DFT results

Within r²SCAN, an O atom (bonded to 3 Ga; 2.58 Å from the defect) at an O vacancy holding two H (charge +2; as one H on metal and a hydroxyl; the missing O was bonded to 2 In, 1 Ga and 1 Zn; nearest metals Zn at 2.0 Å, Ga at 2.1 Å, In at 2.5 Å, In at 2.9 Å and Ga at 3.2 Å) in amorphous In-Ga-Zn oxide (In:Ga:Zn = 1:2:1) (remark: not checked against measurements; a learned potential made the glass; without the cell's charged background, about 0.2 eV higher per unit of positive charge; with the core hole its sign may differ) is found to have an initial-state O 1s binding-energy shift (relative to its element's mean in the defect-free film) of 0.22 eV and an initial-state O 1s binding-energy shift (relative to the same atom without the defect) of 0.14 eV.

gaseous GaClBr2⁻ (doublet, anion of: dibromochlorogallium) was studied in ωB97X-D3(BJ), where its Ga-Cl distance equals 2.247 Å, its Ga-Br distance (center to ligand) equals 2.404 Å, its Br-Ga-Br angle equals 108 degrees, its smallest Br-Ga-Cl angle equals 107 degrees and its largest Br-Ga-Cl angle equals 108 degrees.

Within HSE, an O vacancy with added H and F near the interface of amorphous HfO2 on amorphous In3GaZn2O8 (0.1 Å into the amorphous HfO2 from interface 1) (remark: one site in one model) is found to have a net spin moment (charge state +2) of 0.00 μB.

Rh (space group Fm-3m) (under uniaxial tension along [110], all other stress components relaxed) was studied in r²SCAN, where its volume change (at 11.2% tensile strain) equals 4.1 % and its volume change (at 12.5% tensile strain) equals 4.2 %.

Within GGA-PBEsol, Cl substituting for Si at the coincidence interface of tetragonal MoSi2(110) with Ti-terminated TiN(111) (one solute atom per 0.71 nm², matched at 4:9 surface cells, rotated by 0.1°, TiN strained by 0.9% and 0.6%) (remark: not checked against measurements; an idealized interface, with no sites tried inside the TiN) is found to have a segregation energy from a substitutional site in bulk MoSi2 (negative if bound) (most stable site) of -1.51 eV.

gaseous GeFCl3 was studied in PBE0-D3(BJ), where its dipole moment equals 0.96 D, its HOMO energy equals -9.83 eV, its calculated HOMO-LUMO gap equals 7.48 eV, its zero-point energy equals 17.6 kJ/mol, its standard entropy at 298 K equals 349 J/(mol K) and its harmonic wavenumber of the strongest infrared band equals 470 cm-1.

Within LAK on r²SCAN geometries, an In atom (with a share of the trapped electrons; neighbours O at 2.12, 2.14 and 2.19 Å; nearest metal Zn at 2.57 Å; 3.12 Å from the defect) at interstitial H (charge -1; as a hydroxyl; nearest metals Zn at 2.6 Å, In at 2.7 Å, Ga at 2.7 Å, Zn at 2.8 Å and Ga at 2.9 Å) in a-InGaZnO4 at a low density of 4.75 g/cm³ (remark: such values missed their lab check, which had only other elements; a learned potential made the glass; metals trap two of the electrons, and in HSE06 such forms are almost never as stable as charge +1; includes a lasting rearrangement of the glass) is found to have a quadrupole coupling C_Q of ¹¹⁵In of -404 MHz and a field-gradient asymmetry η of 0.61.

W3CoB3 (space group Cmcm) (r2SCAN structure, axes a < b < c) was studied in r²SCAN + SOC, where its product ρλ of resistivity and mean free path (constant mean free path, along a) equals 22.1 ×10⁻¹⁶ Ω m², its product ρλ of resistivity and mean free path (constant mean free path, along b) equals 30.0 ×10⁻¹⁶ Ω m², its product ρλ of resistivity and mean free path (constant mean free path, along c) equals 19.0 ×10⁻¹⁶ Ω m² and its product ρλ of resistivity and mean free path (constant mean free path, from the conductivity's mean over directions) equals 22.8 ×10⁻¹⁶ Ω m².